Calculated properties

* mitrofanovite Pt<sub>3</sub>Te<sub>4</sub>, Nb<sub>Pt</sub> center (next to 6 Te), 1 out of 12: DFT-r2SCAN cell parameter a 3.956 angstrom, cell length c 38.85 angstrom, mean dopant–neighbour distance over the 6 closest atoms 2.822 angstrom, change in average atomic volume 3.068 %
* Sn<sub>2</sub>PbSSe<sub>2</sub>(110) (I4/mmm), 14.8 Å thick film: DFT (LDA) VBM depth below vacuum 4.16 eV
* Ti4In2C (I41/amd): MS-B86bl density of states within about 0.4 eV of the Fermi energy 0.745 states/eV per atom
* Mo<sub>3</sub>Zn<sub>2</sub>O<sub>8</sub> (P6<sub>3</sub>mc): r²SCAN+rVV10 (remark: doubtful: this method may have relaxed the cell to another structure than the given one) formation enthalpy -1.98 eV per atom
* WCo<sub>2</sub>Si<sub>2</sub> (I4/mmm): DFT-r2SCAN cell parameter a 3.512 angstrom, cell length c 9.821 angstrom, ρ<sub>calc</sub> 9.810 g/cm3, average nearest-neighbor distance ⟨d<sub>NN</sub>⟩ 2.298 angstrom, minimum distance between any two atoms 2.188 angstrom
* Ni<sub>2</sub>NbTe<sub>2</sub>Se (P-1), Se<sub>Nb</sub><sup>0</sup> center, simulation box of 36 atoms: DFT-r2SCAN density of states within about 0.4 eV of the Fermi energy 0.579 states/eV per atom
* CuLa<sub>2</sub>LiO<sub>2</sub>S<sub>2</sub> (P-4m2), Vac<sub>Li</sub><sup>0</sup> center, 32-atom cell, chemical potentials of the pure elements: SevenNet-l3i5 (machine-learned potential) formation energy E<sub>f</sub> 2.10 eV
* AgBSe<sub>2</sub> (P-1), 2D slab, 1L nanosheet: r²SCAN+D3(BJ) m<sub>e</sub>* 0.54 m0
* Al<sub>3</sub>Ti (P6<sub>3</sub>/mmc), Vac<sub>Al</sub><sup>0</sup> center, simulation box of 48 atoms: DFT-r2SCAN average outward displacement of the defect's nearest neighbors -0.023 angstrom, maximum host-atom displacement 0.072 angstrom
* Sn<sub>3</sub>NbS<sub>8</sub>, Zr<sub>Nb</sub> center in a sheet, 1 out of 4: DFT-r2SCAN cell parameter a 3.618 angstrom, lattice parameter b 12.86 angstrom, separation of the outermost nuclei along the surface normal 3.010 angstrom, mean dopant–neighbour distance over the 6 closest atoms 2.588 angstrom, change in the in-plane area per atom 0.422 %
* FePdNi3 (P-1): DFT-PBEsol density of states within about 0.2 eV of the Fermi energy 0.916 states/eV per atom, spin polarisation of the electronic states near the Fermi level -64.35 %, G<sub>VRH</sub> 90.41 GPa, E<sub>VRH</sub> 237.8 GPa, largest local spin magnetic moment μ<sub>spin</sub> 2.858 Bohr magnetons, ν<sub>VRH</sub> 0.315
* Al<sub>2</sub>GaInP<sub>4</sub> (I-4), Vac<sub>P</sub><sup>0</sup> center, simulation box of 32 atoms: TM (remark: doubtful) total spin magnetic moment of the cell 0.333 Bohr magnetons, largest local spin magnetic moment μ<sub>spin</sub> 0.055 Bohr magnetons
* Pt<sub>8</sub>Sb (I4/mmm), Vac<sub>Pt</sub><sup>0</sup> center (next to 10 Pt and 2 Sb), simulation box of 27 atoms: DFT-PBEsol density of states within about 0.4 eV of the Fermi energy 0.909 states/eV per atom
* Al<sub>3</sub>GaIn<sub>3</sub>N<sub>7</sub> (Cm), Ga<sub>Al</sub><sup>0</sup> center (site 3 of 3), 42-atom cell, chemical potentials of the pure elements: DFT-HSE06 formation energy E<sub>f</sub> 1.82 eV
* ZrBr<sub>2</sub>(10-11) (R-3), 14.5 Å thick film: DFT-r2SCAN average nearest-neighbor distance ⟨d<sub>NN</sub>⟩ 2.677 angstrom, film thickness t from the outermost nuclear positions 14.04 angstrom, minimum distance between any two atoms 2.627 angstrom
* In<sub>3</sub>Ru(100) (P4<sub>2</sub>/mnm), 10.5 Å thick film: r²SCAN+rVV10 E<sub>vac</sub> − E<sub>F</sub> 4.13 eV